Computed values

With optPBE-vdW, we obtain for P substituting for C (6-fold site) in Al8C3N4 (space group R-3m) (1 in 9) a DOS within ~0.4 eV of E$_F$ of 0.127 states/eV per atom.
With WC, we obtain for θ-CuAl$_2$ (space group I4/mcm) a DOS within ~0.4 eV of E$_F$ of 0.339 states/eV per atom.
With optPBE-vdW, we obtain for Ga$_5$IrZr$_3$ (space group P31m) a DOS within ~0.4 eV of E$_F$ of 0.443 states/eV per atom.
Calculations on I substituting for Te (site 1 of 3) in ZrTe3 (space group P21/m) (1 in 24) with vdW-DF3-opt1 yield a DOS within ~0.4 eV of E$_F$ of 0.321 states/eV per atom.
Calculations on a neutral Sc vacancy (next to 2 Al, 4 In and 6 Sc) in Sc5In2Al (space group I4/mmm) (32-atom cell) with r²SCAN yield a DOS within ~0.4 eV of E$_F$ of 1.051 states/eV per atom.
Calculations on a neutral vacancy on the Si sublattice (v$_\text{Si}$) (next to 8 Si, 2 Ti, 1 V and 1 Zr) in VTi$_2$ZrSi$_8$ (space group Amm2) (36-atom cell) with r²SCAN yield a DOS within ~0.4 eV of E$_F$ of 0.312 states/eV per atom.
With optB88-vdW, we obtain for neutral Co on the Ni site (Co$_\text{Ni}$) (6-fold site) in Ni$_7$Co$_2$Sc$_3$ (space group C2/m) (36-atom cell) a DOS within ~0.4 eV of E$_F$ of 1.079 states/eV per atom, a spin polarization ratio near the Fermi energy of -31.84 %, a total spin moment per cell of 10.57 Bohr magnetons and a maximum atom-resolved spin moment of 1.215 Bohr magnetons.
With HSE03, we obtain for Hf substituting for Zr in Zr2Pd9Al (space group P4/mmm) (1 in 4) a DOS within ~0.4 eV of E$_F$ of 0.189 states/eV per atom.
Calculations on a neutral Mo self-interstitial (Mo$_\text{i}$) in MoTaS$_2$Se$_2$ (space group P3m1) (36-atom cell) with HSE06 (remark: doubtful: the cells may differ in a second way, such as a distortion that only some of them made, so their differences needn't come from the stated change) yield a DOS within ~0.4 eV of E$_F$ of 0.332 states/eV per atom.
With AM05, we obtain for Cu-site Ni (Ni$_\text{Cu}$) in SnCu$_3$ (space group P6$_3$/mmc) (1 in 18) a DOS within ~0.4 eV of E$_F$ of 0.298 states/eV per atom.
Calculations on Sb-site Ge (Ge$_\text{Sb}$) in Ga$_2$SbS$_4$ (space group I4/m) (1 in 4) with LDA (remark: doubtful: the average over energy may be far from the value at the Fermi level itself, and can even change the other way) yield a DOS within ~0.4 eV of E$_F$ of 0.327 states/eV per atom.
With LDA, we obtain for a neutral vacancy on the Hf sublattice (V$_\text{Hf}$) (3-fold site) in Ti$_6$Hf$_2$C$_5$ (space group Cm) (26-atom cell) a DOS within ~0.4 eV of E$_F$ of 0.631 states/eV per atom.
Calculations on RhRuSrP$_2$ (space group I-4m2) with SOGGA yield a DOS within ~0.4 eV of E$_F$ of 0.354 states/eV per atom.
Calculations on neutral Ca on the Co site (Ca$_\text{Co}$) in RhCoCa$_3$O$_6$ (space group R-3c) (44-atom cell) with HSE06 yield a DOS within ~0.4 eV of E$_F$ of 0.177 states/eV per atom, a spin polarization ratio near the Fermi energy of -42.18 %, a total spin moment per cell of 13 Bohr magnetons and a maximum atom-resolved spin moment of 3.080 Bohr magnetons.
Calculations on Sr-site Ba (Ba$_\text{Sr}$) in SnZn$_4$Au$_3$Sr$_2$ (space group P-4m2) (25% Ba) with r²SCAN yield a DOS within ~0.4 eV of E$_F$ of 0.440 states/eV per atom.
With SOGGA11, we obtain for VW3Cr4 (space group P4/mmm) a DOS within ~0.4 eV of E$_F$ of 0.585 states/eV per atom.
With HSE06, we obtain for Ga-site Zn (Zn$_\text{Ga}$) (4-fold site) in Ga$_2$PdY$_2$ (space group C2/m) (8.33% Zn) a DOS within ~0.4 eV of E$_F$ of 0.535 states/eV per atom.
Calculations on Ir-site Pt (Pt$_\text{Ir}$) in AuIrTi$_4$ (space group P4/mmm) (1 in 4) with PBEsol yield a DOS within ~0.4 eV of E$_F$ of 0.668 states/eV per atom.
With PBEsol, we obtain for Al$_7$Cu$_2$Hf$_3$ (space group C2/m) a DOS within ~0.4 eV of E$_F$ of 0.357 states/eV per atom.
Calculations on Ta substituting for Mo (site 2 of 2) in Mo2AlC (space group R3m) (1 in 14) with optB88-vdW yield a DOS within ~0.4 eV of E$_F$ of 0.576 states/eV per atom.
Calculations on V2MnSn2Si4 (space group C2) with r²SCAN yield a DOS within ~0.4 eV of E$_F$ of 0.351 states/eV per atom, a spin polarization ratio near the Fermi energy of -20.73 % and a maximum atom-resolved spin moment of 2.483 Bohr magnetons.
With HSEsol, we obtain for Rh$_8$Y$_3$Mg (space group Cm) a DOS within ~0.4 eV of E$_F$ of 0.546 states/eV per atom.
With MS1, we obtain for a neutral vacancy on the Co sublattice (V$_\text{Co}$) in Al$_3$Co (space group Cmcm) (24-atom cell) a DOS within ~0.4 eV of E$_F$ of 0.311 states/eV per atom.
Calculations on S substituting for C in La2Ru2CGe2 (space group C2/m) (1 in 4) with PBEsol yield a DOS within ~0.4 eV of E$_F$ of 0.554 states/eV per atom.